Relaxed structures from a DFT study of O at the Σ9 (114)[1-10] symmetric tilt grain boundary in fcc Ir

They can include metastable forms and reference structures, such as a clean host or a free molecule. Learned potentials proposed many of the starting structures, and made any amorphous part.

A bicrystal and its third vector (Ir199O), relaxed in r2SCAN:
200
Lattice="10.8752 0 0 5.4376 11.5349 -0.0027 0 -0.0055 23.2724" pbc="T T T"
Ir 4.759 9.447 0.508
Ir 10.195 9.447 0.508
Ir 12.915 9.446 0.51
Ir 7.477 9.451 0.508
Ir 3.399 4.571 0.567
Ir 6.118 4.563 0.563
Ir 8.836 4.563 0.563
Ir 11.555 4.571 0.567
Ir 0.679 0.219 0.77
Ir 3.4 0.219 0.77
Ir 6.117 0.22 0.777
Ir 8.838 0.22 0.777
Ir 6.118 7.225 1.705
Ir 8.836 7.225 1.705
Ir 11.557 7.227 1.703
Ir 14.272 7.227 1.703
Ir 2.04 2.496 1.783
Ir 4.753 2.49 1.79
Ir 7.477 2.496 1.798
Ir 10.201 2.49 1.79
Ir 6.118 9.688 2.719
Ir 8.837 9.688 2.719
Ir 11.559 9.695 2.715
Ir 14.271 9.695 2.715
Ir 4.758 5.187 2.885
Ir 7.477 5.187 2.881
Ir 10.197 5.187 2.885
Ir 12.915 5.183 2.885
Ir 0.687 0.712 3.38
Ir 3.392 0.712 3.38
Ir 6.111 0.718 3.395
Ir 8.843 0.718 3.395
Ir 4.755 7.768 3.958
Ir 7.477 7.769 3.962
Ir 10.199 7.768 3.958
Ir 12.915 7.763 3.958
Ir 3.397 3.267 4.184
Ir 6.116 3.274 4.177
Ir 8.838 3.274 4.177
Ir 11.557 3.267 4.184
Ir 7.477 10.376 4.889
Ir 10.196 10.371 4.878
Ir 12.915 10.378 4.886
Ir 15.634 10.371 4.878
Ir 3.396 5.837 5.207
Ir 6.12 5.847 5.208
Ir 8.835 5.847 5.208
Ir 11.559 5.837 5.207
Ir 2.04 1.367 5.62
Ir 4.757 1.364 5.624
Ir 7.477 1.373 5.596
Ir 10.197 1.364 5.625
Ir 6.105 8.431 6.217
Ir 8.849 8.431 6.216
Ir 11.559 8.44 6.205
Ir 14.27 8.441 6.205
Ir 7.477 3.892 6.449
Ir 2.04 3.881 6.489
Ir 4.751 3.896 6.466
Ir 10.204 3.896 6.466
Ir 6.118 10.985 7.125
Ir 8.836 10.985 7.125
Ir 11.556 10.972 7.125
Ir 14.274 10.972 7.125
Ir 4.747 6.507 7.494
Ir 7.477 6.544 7.497
Ir 10.207 6.507 7.494
Ir 12.915 6.511 7.501
Ir 3.386 1.981 7.941
Ir 6.119 1.953 7.876
Ir 8.836 1.953 7.876
Ir 11.568 1.981 7.941
Ir 12.915 9.047 8.509
Ir 4.754 9.053 8.513
Ir 7.477 9.056 8.512
Ir 10.201 9.053 8.513
Ir 6.123 4.585 8.62
Ir 8.831 4.585 8.62
Ir 3.373 4.555 8.66
Ir 11.581 4.555 8.66
Ir 2.04 0.086 9.325
Ir 4.751 0.115 9.431
Ir 7.477 0.092 9.425
Ir 10.204 0.115 9.431
Ir 3.396 7.147 9.84
Ir 6.116 7.144 9.834
Ir 8.838 7.144 9.834
Ir 11.558 7.147 9.84
Ir 7.477 2.727 10
Ir 4.807 2.756 9.979
Ir 10.148 2.755 9.979
Ir 6.112 9.71 10.77
Ir 8.842 9.71 10.77
Ir 11.555 9.721 10.764
Ir 14.275 9.721 10.764
O 2.039 1.186 11.082
Ir 6.125 4.843 11.166
Ir 8.829 4.843 11.166
Ir 3.393 4.85 11.154
Ir 11.561 4.851 11.154
Ir 6.117 2.113 12.141
Ir 8.837 2.112 12.14
Ir 3.473 2.245 12.113
Ir 11.482 2.246 12.113
Ir 4.757 6.931 12.216
Ir 10.197 6.93 12.216
Ir 12.915 6.937 12.206
Ir 7.477 6.961 12.205
Ir 10.198 11.337 12.395
Ir 12.915 11.342 12.394
Ir 15.632 11.337 12.395
Ir 7.477 11.168 12.529
Ir 2.04 4.305 13.316
Ir 4.749 4.307 13.321
Ir 7.477 4.311 13.339
Ir 10.205 4.307 13.321
Ir 6.106 8.991 13.431
Ir 8.848 8.991 13.431
Ir 11.559 9.027 13.432
Ir 14.27 9.026 13.433
Ir 2.04 1.809 14.317
Ir 4.745 1.819 14.325
Ir 7.477 1.836 14.349
Ir 10.209 1.819 14.325
Ir 3.398 6.342 14.521
Ir 11.556 6.342 14.521
Ir 6.126 6.354 14.528
Ir 8.828 6.354 14.528
Ir 10.197 10.809 15.012
Ir 12.915 10.81 15.005
Ir 15.632 10.809 15.012
Ir 7.477 10.816 15.065
Ir 3.397 3.754 15.581
Ir 6.117 3.756 15.587
Ir 8.838 3.756 15.587
Ir 11.557 3.754 15.581
Ir 4.753 8.262 15.818
Ir 7.477 8.267 15.838
Ir 10.201 8.262 15.818
Ir 12.915 8.258 15.814
Ir 0.68 1.15 16.517
Ir 3.399 1.15 16.517
Ir 6.112 1.153 16.504
Ir 8.842 1.153 16.504
Ir 4.756 5.678 16.836
Ir 7.477 5.675 16.836
Ir 10.198 5.678 16.836
Ir 12.915 5.68 16.835
Ir 6.114 10.157 17.261
Ir 8.84 10.157 17.261
Ir 11.557 10.161 17.251
Ir 14.272 10.161 17.251
Ir 2.04 3.084 17.835
Ir 4.756 3.083 17.833
Ir 7.477 3.079 17.834
Ir 10.198 3.083 17.833
Ir 6.116 7.626 18.096
Ir 8.838 7.626 18.095
Ir 11.556 7.629 18.091
Ir 14.273 7.629 18.091
Ir 2.04 0.554 18.769
Ir 4.759 0.556 18.763
Ir 7.477 0.556 18.772
Ir 10.195 0.556 18.763
Ir 3.399 5.003 19.121
Ir 6.118 5.004 19.123
Ir 8.836 5.003 19.123
Ir 11.555 5.003 19.121
Ir 4.755 9.573 19.538
Ir 7.477 9.572 19.537
Ir 10.2 9.573 19.538
Ir 12.915 9.571 19.533
Ir 3.399 2.479 20.147
Ir 6.119 2.483 20.147
Ir 8.836 2.483 20.147
Ir 11.556 2.479 20.147
Ir 4.756 6.943 20.268
Ir 7.477 6.944 20.269
Ir 10.198 6.943 20.268
Ir 12.915 6.944 20.267
Ir 6.118 11.429 21.077
Ir 8.836 11.429 21.077
Ir 11.558 11.433 21.071
Ir 14.272 11.433 21.071
Ir 4.757 4.394 21.465
Ir 7.477 4.397 21.463
Ir 10.197 4.394 21.465
Ir 12.915 4.393 21.466
Ir 6.117 8.789 21.65
Ir 8.837 8.789 21.65
Ir 11.556 8.789 21.65
Ir 14.273 8.789 21.65
Ir 2.04 1.82 22.395
Ir 4.758 1.82 22.399
Ir 7.477 1.823 22.401
Ir 10.196 1.82 22.399
Ir 4.759 6.677 22.817
Ir 7.477 6.679 22.817
Ir 10.195 6.677 22.817
Ir 12.915 6.681 22.815
